Q: What does MACE-MPA-0 (machine-learned potential) give for Al12MoNb2Ta (Pmmm, no. 47)?
A: The Hill-averaged shear modulus GH is 110.3 GPa, the Young's modulus (Voigt–Reuss–Hill average) is 268.3 GPa and the Voigt-Reuss-Hill Poisson ratio ν_VRH is 0.216.

Q: What does MACE-MPA-0+D3(BJ) (machine-learned potential) give for SnGe2SiO8 (Pm, no. 6)?
A: The Hill-averaged shear modulus GH is 131.0 GPa, the Young's modulus (Voigt–Reuss–Hill average) is 328.8 GPa, the Voigt-Reuss-Hill Poisson ratio ν_VRH is 0.255, the speed of sound (longitudinal, polycrystalline) is 8.197 km/s, the S-wave velocity of the polycrystalline material is 4.703 km/s and the θD from elastic constants is 726.5 K.

Q: What does DFT-r2SCAN give for AlInAsSb (Pm, no. 6)?
A: The Hill-averaged shear modulus GH is 30.22 GPa, the Young's modulus (Voigt–Reuss–Hill average) is 76.83 GPa, the Voigt-Reuss-Hill Poisson ratio ν_VRH is 0.271, the Vickers hardness (empirical model) is 4.563 GPa, the speed of sound (longitudinal, polycrystalline) is 4.441 km/s and the S-wave velocity of the polycrystalline material is 2.488 km/s.

Task: estimate the DFT-r2SCAN result for ZrOTe (P213, no. 198).
Answer: Hill-averaged shear modulus GH 43.44 GPa, Young's modulus (Voigt–Reuss–Hill average) 116.0 GPa, elastic stiffness coefficient c11 160.5 GPa, elastic stiffness coefficient c12 95.84 GPa, elastic stiffness coefficient c44 52.96 GPa and Voigt-Reuss-Hill Poisson ratio ν_VRH 0.335

Q: What does PET-OMat-S (machine-learned potential) give for Pd3NiSiGe3 (Pm, no. 6)?
A: The Hill-averaged shear modulus GH is 44.88 GPa, the Young's modulus (Voigt–Reuss–Hill average) is 120.5 GPa, the highest zone-center phonon frequency of the computed cell is 356.3 cm⁻¹, the alloy formation enthalpy from the P21/m parent compounds Pd4SiGe3 and Ni4SiGe3 is 18.50 meV/atom, the Voigt-Reuss-Hill Poisson ratio ν_VRH is 0.343 and the speed of sound (longitudinal, polycrystalline) is 4.741 km/s.

Q: What does GFN1-xTB (tight binding) give for Al6Ga2PAs7 (Cm)?
A: The Hill-averaged shear modulus GH is 29.65 GPa, the Young's modulus (Voigt–Reuss–Hill average) is 77.21 GPa, the highest zone-center phonon frequency of the computed cell is 398.7 cm⁻¹, the alloy formation enthalpy from the Cm parent compounds Ga8PAs7 and Al8PAs7 is -22.81 meV/atom, the Voigt-Reuss-Hill Poisson ratio ν_VRH is 0.302 and the Vickers hardness (empirical model) is 4.477 GPa.

Task: estimate the MACE-MPA-0 (machine-learned potential) result for In3AlSb3As (R3m, no. 160).
Answer: Hill-averaged shear modulus GH 19.13 GPa, Young's modulus (Voigt–Reuss–Hill average) 50.36 GPa, highest zone-center phonon frequency of the computed cell 298.5 cm⁻¹, alloy formation enthalpy from the P-43m parent compounds In4Sb3As and Al4Sb3As 1.565 meV/atom, Voigt-Reuss-Hill Poisson ratio ν_VRH 0.316 and Vickers hardness (empirical model) 2.889 GPa

Q: What does PET-OMAD-S (machine-learned potential) give for Cu2LiNaSe2 (P4mm, no. 99)?
A: The Hill-averaged shear modulus GH is 16.14 GPa, the Young's modulus (Voigt–Reuss–Hill average) is 41.74 GPa, the elastic stiffness coefficient c11 is 99.14 GPa, the elastic stiffness coefficient c12 is 13.63 GPa, the elastic stiffness coefficient c13 is 25.51 GPa and the elastic stiffness coefficient c33 is 28.07 GPa.

Q: What does SevenNet-0 (machine-learned potential) give for TiCrO4 (Cmmm)?
A: The Hill-averaged shear modulus GH is 68.48 GPa and the Young's modulus (Voigt–Reuss–Hill average) is 182.2 GPa.

Q: What does EAM (force field) give for Al5Ni3 (C2/m, no. 12)?
A: The Hill-averaged shear modulus GH is 36.15 GPa, the Young's modulus (Voigt–Reuss–Hill average) is 95.29 GPa and the Voigt-Reuss-Hill Poisson ratio ν_VRH is 0.318.

Q: What does MACE-MPA-0 (machine-learned potential) give for ScLaY2Si4O14 (C2, no. 5)?
A: The Hill-averaged shear modulus GH is 48.55 GPa, the Young's modulus (Voigt–Reuss–Hill average) is 129.2 GPa, the highest zone-center phonon frequency of the computed cell is 1020 cm⁻¹, the alloy formation enthalpy from the C2 parent compounds YScSi2O7 and YLaSi2O7 is 18.67 meV/atom, the Voigt-Reuss-Hill Poisson ratio ν_VRH is 0.331 and the speed of sound (longitudinal, polycrystalline) is 6.986 km/s.

Task: estimate the PET-OMAD-S+D3(BJ) (machine-learned potential) result for ZnCd3Te2Se2 (Amm2, no. 38).
Answer: Hill-averaged shear modulus GH 15.18 GPa, Young's modulus (Voigt–Reuss–Hill average) 41.48 GPa, highest zone-center phonon frequency of the computed cell 193.7 cm⁻¹, alloy formation enthalpy from the Amm2 parent compounds Cd3ZnTe4 and Cd3ZnSe4 15.84 meV/atom, Voigt-Reuss-Hill Poisson ratio ν_VRH 0.366 and speed of sound (longitudinal, polycrystalline) 3.481 km/s